DFT results

compound, system, theory, remark, result
"amorphous WO3 with 4.1 OH per nm² (a model of tungsten's native oxide), carrying the product of O-H* + Ru(C6H6)(chd) → O-Ru(C6H6)(chd·H)*", "reaction Ru(C6H6)(chd·H)* + H2 → RuH(C6H6)* + chd·H2, 1.46 nm² cell", ωB97M-V//r2SCAN+rVV10, not checked against measurements; a lower path may exist; one patch of a glass that a learned potential made, activation barrier (from the adsorbed state) 0.54 eV; transition-state energy (relative to the separated reactants) 0.43 eV
Si(100)-(2×1) with one Si–NH2 and one Si–H per dimer and all Si–NH2 sites along the same edge of the row, "reaction N-H* + Ru(dmbd)(CO)3 → N-Ru(CO)3(dmbd·H)* (Ru(dmbd)(CO)3 = tricarbonyl(2,3-dimethylbutadiene)ruthenium), cell footprint 1.18 nm²", ωB97M-V//r2SCAN+rVV10, r2SCAN+rVV10 missed its lab check on barriers; a lower path may exist, activation barrier (from the adsorbed state) 1.82 eV; transition-state energy (relative to the separated reactants) 1.16 eV
clean C54-TiSi2(001) surface, "reaction C4H12NSi* → CH3* + C3H9NSi* at a full inhibitor layer of bis(dimethylamino)dimethylsilane (bound by SiMe2(NMe2)2 → SiC4H12N* + C2H6N*; 1.3 per nm²), cell footprint 1.57 nm²", rev-vdW-DF2//r2SCAN+rVV10, r2SCAN+rVV10 missed its lab check on layers' densities and losses; the slab has a lower form, activation barrier 0.98 eV
"Cu2O(100) with 5.6 bridging OH per nm² (a model of copper's native oxide), carrying the product of O-H* + Mo(MeCp)(CO)2(NO) → O-Mo(CO)2(NO)* + MeCpH", "reaction Mo(CO)2(NO)* + H2 → MoH(CO)2(NO)* + H* (with that H on an atom that held the fragment), cell footprint 1.43 nm²", HSE06-D3(BJ)//r2SCAN+rVV10, not checked against measurements, activation barrier (from the adsorbed state) 0.93 eV; transition-state energy (relative to the separated reactants) 0.75 eV; reaction energy (from the separated reactants to the adsorbed products) -0.32 eV
bare amorphous HfO2 surface, "reaction Mo(PhEt)2 → Mo(PhEt)* + PhEt (Mo(PhEt)2 = bis(ethylbenzene)molybdenum), cell footprint 1.19 nm²", rev-vdW-DF2//r2SCAN+rVV10, r2SCAN+rVV10 missed its lab check on barriers; a higher saddle may lie on the way; a lower path may exist; an unconfirmed saddle; crowded by its periodic images; one patch of a glass that a learned potential made, activation barrier (from the adsorbed state) 1.67 eV
α-cristobalite SiO2(101) slab terminated with NH2 at 4.9 groups/nm², "reaction N-H* + Hf(MeCp)2Me(OMe) → N-Hf(MeCp)2Me* + MeOH (Hf(MeCp)2Me(OMe) = methoxo(methyl)bis(methylcyclopentadienyl)hafnium), cell footprint 1.63 nm²", HSE06-D3(BJ)//r2SCAN+rVV10, "r2SCAN+rVV10 missed its lab check on barriers; the slab has a lower form; the surface is metastable, as it has a lower form", activation barrier (from the adsorbed state) 1.25 eV; transition-state energy (relative to the separated reactants) 0.21 eV
bare Ru(0001), "reaction C2H5S* → C2H5* + S* at a full inhibitor layer of diethyl disulfide (bound by Et2S2 → 2 C2H5S*; 2.5 per nm²), 1.57 nm² cell", optB88-vdW//r2SCAN+rVV10, r2SCAN+rVV10 missed its lab check on layers' densities and losses, activation barrier 0.52 eV
(0001) face of 4H-SiC with a single hydrogen atom on every outermost silicon, "reaction Si-H* + HfCp(NMe2)3 → Si-NMe2* + HfH(C5H5)(NMe2)2 (HfCp(NMe2)3 = (cyclopentadienyl)tris(dimethylamido)hafnium), cell footprint 0.98 nm²", r2SCAN+rVV10, this method missed its lab check on barriers; on the hexagonally stacked one of this polytype's two terraces, activation barrier (from the adsorbed state) 2.83 eV; transition-state energy (relative to the separated reactants) 2.23 eV
Si0.5Ge0.5(100)-2×1 surface with one hydrogen atom bonded to each end of every dimer, "reaction Si-H* + RuCp2 → Si-Ru(C5H5)* + CpH (with further changes of bonds; RuCp2 = bis(cyclopentadienyl)ruthenium), cell footprint 1.22 nm²", rev-vdW-DF2//r2SCAN+rVV10, r2SCAN+rVV10 missed its lab check on barriers; one random arrangement of the alloy, activation barrier (from the adsorbed state) 1.66 eV; transition-state energy (relative to the separated reactants) 1.13 eV
amorphous-like RuO2 layer on Ru(0001) with 3.8 surface OH per nm² (modelling Ru's native oxide), "reaction C4H12NOSi* + H2 → C4H13NOSi + H* at a full inhibitor layer of bis(dimethylamino)dimethylsilane (bound by SiMe2(NMe2)2 + H* → SiC4H12N* + C2H7N; 1.9 per nm²), cell footprint 1.57 nm²", RPBE//r2SCAN+rVV10, r2SCAN+rVV10 missed its lab check on layers' densities and losses; its electronic state is in doubt; one patch of a glass that a learned potential made; the reference surface relaxed to a lower form; the surface rearranged as it relaxed, activation barrier (from the adsorbed state) 0.27 eV; transition-state energy (relative to the separated reactants) 0.31 eV; reaction energy (from the separated reactants to the adsorbed products) -0.43 eV; reaction energy (from the separated reactants to the separated products) -1.01 eV; desorption energy of the gaseous product -0.59 eV
a-Si3N4 with an areal density of 4.3 per nm² for NH2 and 4.3 per nm² for NH, "reaction N-H* + Rh(acac)3 → N-Rh(acac)2* + Hacac (Rh(acac)3 = tris(acetylacetonato)rhodium), cell footprint 2.33 nm²", optB88-vdW//r2SCAN+rVV10, r2SCAN+rVV10 missed its lab check on barriers; a lower path may exist; its edge-sharing tetrahedra may be unusually reactive; one patch of a glass that a learned potential made; the slab has a lower form, activation barrier (from the adsorbed state) 1.53 eV; transition-state energy (relative to the separated reactants) 0.29 eV
pristine (100) surface of TiN, "reaction MoCl5 → MoCl4* + Cl* at a full inhibitor layer of octylphosphonic acid (bound by OctPO3H2 → PC8H18O3* + ½ H2; 5.0 per nm²), less one molecule per cell,, cell footprint 1.78 nm²", rev-vdW-DF2//r2SCAN+rVV10, "not checked against measurements; an unconfirmed saddle; the adsorbed precursor is ionized, so this holds only at about one per cell", activation barrier (from the adsorbed state) 0.70 eV